Task: estimate the G₀W₀@r2SCAN result for Cs2Ti2O5 (space group R32).
Answer: theoretical difference between the direct and fundamental G0W0 band gaps without excitonic effects 0.06 eV